Simulation summary

An In atom (bonded to 5 O at 2.09 to 2.32 Å) in amorphous In-Zn-O with In:Zn = 2:1 (defect-free, quenched sample 3) was studied in LAK on r²SCAN geometries (remark: such values missed their lab check, which had only other elements; a learned potential made the glass), where its QCC C_Q for In-115 equals 427 MHz.

the reaction Ir(CH2CHCH2)(CO)3* → Ir(CH2CHCH2)(CO)2* + CO* on Ir(111) precovered with 7.4 O per nm² (1.61 nm² cell) was studied in harmonic transition-state theory on r²SCAN+rVV10//rev-vdW-DF2 (remark: the same calculation in rev-vdW-DF2 missed its lab check on clean surfaces' barriers; may be too fast, as any rise to the separated fragments isn't counted), where its log10 of the unblocked reaction probability per gas-surface encounter at 300 °C (no blocking by the layer) equals 0.0.

Sb on Si's site in NiSi2 (space group Fm-3m) (rich limits set by the pure elements or spontaneous vacancies, ignoring other compounds) was studied in RPBE on r²SCAN geometries (remark: not checked against measurements), where its Sb impurity formation energy in the Ni-rich limit, referenced to bulk Sb equals 1.27 eV and its Sb impurity formation energy in the Si-rich limit, referenced to bulk Sb equals 1.74 eV.

Within r²SCAN+rVV10//rev-vdW-DF2, Hf(NH2)Cp2Cl2 adsorbed on Hf/N-terminated HfN(100) (remark: the same calculation in rev-vdW-DF2 missed its lab check; an adsorbate's ring lies on the surface, and has nearly left its metal) is found to have a formation energy E$_{f}$ with respect to solid hafnium and gaseous CH$_{4}$, HCl, NH$_{3}$ and H$_{2}$ of 3.21 eV.

Within harmonic transition-state theory on rev-vdW-DF2, chlorine-assisted abstraction BH$_{3}$* + Cl* → BH$_{2}$* + HCl* on Rh(211) precovered with 5.6 Cl per nm² (1.07 nm² cell) (remark: this method missed its lab check on clean surfaces' barriers; the layer rearranges into a higher form than its reference, and a lower one may exist) is found to have a log10(k$_{f}$/s⁻¹) at 200 °C, per site at unit coverages of 5.4, a log10(k$_{f}$/s⁻¹) at 300 °C, per site at unit coverages of 6.9, a log10(k$_{f}$/s⁻¹) at 400 °C, per site at unit coverages of 7.9 and a log10 of the site-normalized backward rate constant in s⁻¹ at unit coverages, 300 °C of 7.4.

The band of the antisymmetric C-H stretch of CH3 bonded to N (the higher in wavenumber of 2 such; 3 modes per cell) at the reacting site after the step Ge-H* + Hf(NMe2)4 → Ge-Hf(NMe2)3* + HNMe2 on Ge(111), with one H on each top Ge atom (1.2 nm² cell) was studied in rev-vdW-DF2 (remark: the product may have lower forms), where its average interatomic distance in the bonds that stretch equals 1.100 angstrom.

Within RPBE, RuSi (space group Pm$\bar{3}$m, #221) (in shear on (123) along [-1-11], other stresses relaxed) (remark: the same calculation in r2SCAN missed its lab check; in r2SCAN an instability sets in before the peak) is found to have an ideal shear strength (first maximum of the true stress) of 16.5 GPa.

Within B3LYP-D4/C-PCM, the second intermediate in the aqueous cleavage of the Si-N bond of SiCl(OH)2-NHSiH3 (a cluster model of nitride with leftover Cl) by water (helped by NH3) (3 further explicit waters, etchant at 1 mol/L, associative path; at this point: adduct) is found to have an interatomic distance r(Si-N) for the bond to the departing group of 1.908 angstrom.

the first intermediate in the cleavage of the Si–O bond of the SiO$_{2}$ cluster model Si(OSiH$_{3}$)(OH)$_{2}$-OSiH$_{3}$ by H$_{3}$PO$_{4}$ in aqueous solution (4 further explicit waters, etchant at 1 mol/L, associative path; at this point: adduct) was studied in B3LYP-D4/C-PCM, where its interatomic distance r(Si-O) for the bond to the departing group equals 1.734 angstrom.

Zr(cyclo[C(CH3)CHCCHCH])(CH3O)(MeCp)(CH3) adsorbed on Al-terminated D023-ZrAl3(110) was studied in rev-vdW-DF2, where its shortest C–Al bond length between adsorbate and surface equals 1.99 angstrom, its shortest O–Al bond length between adsorbate and surface equals 1.90 angstrom, its d$_{max}$(Zr-C) within the adsorbate equals 2.58 angstrom, its longest intra-adsorbate C-C bond length equals 1.50 angstrom, its Zr–O bond length in the adsorbate equals 2.19 angstrom and its C–O bond length in the adsorbate equals 1.45 angstrom.

An O atom (bonded to 2 In and 1 Ga at 1.87 to 2.03 Å) in amorphous oxide with a metal composition of In:Ga:Zn = 3:1:1 (defect-free, quenched sample 7) was studied in r²SCAN with semicore states (remark: such values missed their lab check; a learned potential made the glass), where its ¹⁷O NMR quadrupolar coupling parameter C_Q equals 5.36 MHz.

The band of the antisymmetric Ru-N stretch of NH2 bonded to two Ru (one mode per cell) at the reacting site before the step NH2* → NH* + H* (earlier: NH2 is adsorbed alone) on bare Ru(0001) (1.0 nm² cell) was studied in GGA-PBEsol (remark: not checked against measurements), where its IR intensity per cell from the dynamic dipole normal to the surface equals 0.0 km/mol.